Computed values

With r2SCAN on HSE06 geometries, we obtain for As on Al's site in alpha-Al2O3 [R-3c] (charge +1, spin 1/2, about C3 symmetry, nucleus: Al with 6 O at 1.82 to 1.99 Å, 2.86 Å from the atom with the most spin, mean of 3 alike) (remark: this charge is never the stable one; the isotropic part lacks core polarization) a ²⁷Al Fermi contact coupling A_iso of -4.86 MHz and an axial part b of the aluminum-27 hyperfine interaction (A∥ = A_iso + 2b) of 0.41 MHz.
With r2SCAN on HSE06 geometries, we obtain for a nearest-neighbor N_i–H_i pair in wurtzite aluminum nitride (charge +1, spin 1/2, about C1 symmetry, nucleus: Al with 4 N at 1.84 to 1.88 Å, 1.86 Å from the atom with the most spin) (remark: the isotropic part lacks core polarization) a ²⁷Al Fermi contact coupling A_iso of -22.7 MHz and an axial part b of the aluminum-27 hyperfine interaction (A∥ = A_iso + 2b) of 0.37 MHz.